Hf2Zr2C3O [R-3m, #166] (pressurized to 15 GPa) was studied in DFT (LDA), where its DOS near EF (about ±0.2 eV) equals 0.293 states/eV per atom.